First-principles data

F migration by the vacancy mechanism in rutile SnO2 (P42/mnm) (path: the lowest for long-range travel, on O's site, paired with a vacancy of O, charge +3) was studied in r2SCAN (remark: the pair may not be bound; a rival form or path lies close; not checked against measurements), where its Em(ΔV/V0 = -1.5%, hydrostatic strain) equals 1.487 eV, its Em(ΔV/V0 = +1.5%, hydrostatic strain) equals 1.502 eV, its migration energy at -2% biaxial strain in the (001) plane equals 1.448 eV, its migration energy at +2% biaxial strain in the (001) plane equals 1.520 eV, its lowest migration barrier over all orientations with uniaxial stress along [100] giving -1% strain equals 1.442 eV and its lowest migration barrier over all orientations with uniaxial stress along [100] giving +1% strain equals 1.450 eV.

Within PBEsol, diffusion of copper-site germanium via copper vacancies in copper (Cu) (Fm-3m) (path: the lowest for long-range travel) (remark: a rival form or path lies close; this method missed its lab check) is found to have an Em(ΔV/V0 = -1.5%, hydrostatic strain) of 0.853 eV, an Em(ΔV/V0 = +1.5%, hydrostatic strain) of 0.797 eV, a migration energy at -2% biaxial strain in the (111) plane for the most favorable orientation of 0.852 eV, a migration energy at +2% biaxial strain in the (111) plane for the most favorable orientation of 0.752 eV, a lowest migration barrier over all orientations with uniaxial stress along [100] giving -1% strain of 0.799 eV and a lowest migration barrier over all orientations with uniaxial stress along [100] giving +1% strain of 0.767 eV.

Ru migration by the vacancy mechanism in Mo (Im-3m) (path: the lowest for long-range travel, on Mo's site, paired with a vacancy of Mo) was studied in PBEsol (remark: a rival form or path lies close; this method missed its lab check), where its Em(ΔV/V0 = -1.5%, hydrostatic strain) equals 1.183 eV, its Em(ΔV/V0 = +1.5%, hydrostatic strain) equals 1.195 eV, its migration energy at -2% biaxial strain in the (110) plane for the most favorable orientation equals 1.100 eV, its migration energy at +2% biaxial strain in the (110) plane for the most favorable orientation equals 1.065 eV, its lowest migration barrier over all orientations with uniaxial stress along [100] giving -1% strain equals 1.173 eV and its lowest migration barrier over all orientations with uniaxial stress along [100] giving +1% strain equals 1.171 eV.

Diffusion of titanium-site ruthenium via titanium vacancies in alpha-titanium (P6_3/mmc) (path: the lowest for long-range travel) was studied in PBEsol (remark: a rival form or path lies close; this method missed its lab check), where its Em(ΔV/V0 = -1.5%, hydrostatic strain) equals 0.694 eV, its Em(ΔV/V0 = +1.5%, hydrostatic strain) equals 0.689 eV, its migration energy at -2% biaxial strain in the (001) plane equals 0.678 eV, its migration energy at +2% biaxial strain in the (001) plane equals 0.684 eV, its lowest migration barrier over all orientations with uniaxial stress along [100] giving -1% strain equals 0.722 eV and its lowest migration barrier over all orientations with uniaxial stress along [100] giving +1% strain equals 0.790 eV.